Computed values

the SbBO3(111) surface (space group C2/c) was studied in band alignment in G0W0 (on r2SCAN's bands), where its G₀W₀ ionisation potential (IP) equals 7.38 eV and its EA (G0W0, most stable surface) equals 1.63 eV. Within DFT-r2SCAN, NdNiO2 (space group P4/mmm) is found to have a ρ_calc of 7.76 g cm⁻³, a formation energy ΔE_cp relative to the most competing phases of 167 meV atom⁻¹ and a total DOS at the Fermi energy of 0.16 per eV per atom. Within DFT-r2SCAN, HgGe2O5 (space group P-1) is found to have a ρ_calc of 7.54 g cm⁻³, a formation energy ΔE_cp relative to the most competing phases of 38 meV atom⁻¹ and a cohesive energy E_c of 4.23 eV per atom. LaAuCd (space group P-62m) was studied in DFT-r2SCAN, where its modulus of rigidity equals 24 GPa and its E equals 64 GPa. Within DFT-r2SCAN, Mn3Co4Ge (space group I4/mmm) is found to have a ρ_calc of 8.55 g cm⁻³, a formation energy ΔE_cp relative to the most competing phases of 37 meV atom⁻¹, a cohesive energy E_c of 4.25 eV per atom and a total DOS at the Fermi energy of 0.63 per eV per atom. Ho3AlC3 (space group Pnma) was studied in r2SCAN+D4, where its formation energy equals -0.49 eV per atom. the In6IrO12(0001) surface (space group R-3) was studied in DFT-r2SCAN, where its H2O adsorption energy at a metal or metalloid cation site equals -0.84 eV, its NH3 adsorption energy at a metal or metalloid cation site equals -0.91 eV and its relative energy of adsorption ΔE_ad(H2O) − ΔE_ad(NH3) at a surface metal or metalloid ion equals 0.07 eV. Sb at infinite dilution in Nb2V2C3 (space group C2/m) was studied in DFT-r2SCAN, where its Sb solution energy E_sol equals 5.34 eV, its enthalpy of solution of Sb at saturation equals 5.67 eV and its volume change per Sb solute atom equals 4.3 Å^3. Within r2SCAN+rVV10, Y5PS4 (space group I4/m) is found to have a formation energy of -2.26 eV per atom. Within RPBE, the YNi3Si2(11-3) surface (space group C2/m) (remark: on (11−3), next to Ni, Si and Y) is found to have an activation barrier E_a for N2(ads) dissociation calculated with the RPBE functional of 1.69 eV, a dissociative adsorption barrier of gas-phase N2 (RPBE) of 1.44 eV, a DFT-RPBE energy of side-by-side N2 dissociation products of 0.21 eV and a DFT-RPBE transition state energy for dissociative chemisorption of N2 of 1.437 eV. BZT (Ba3ZnTa2O9) was studied in DFT-r2SCAN, where its magnetic moment equals 0.00 μ_B/atom. Mn3WO6 (space group R-3) (element: W) was studied in PBEsol+U+V (U and V by linear response), where its largest atomic magnetic moment from PBEsol+U+V equals 4.16 Bohr magnetons.